Simulation summary

## ordered UNI0.5Cl0.5 (P4mm, No. 99)
r²SCAN results
remark: doubtful: it includes the strain energy of another functional's geometry
mixing energy relative to UNCl and UNI in the P4/nmm structure: 6.675 meV/atom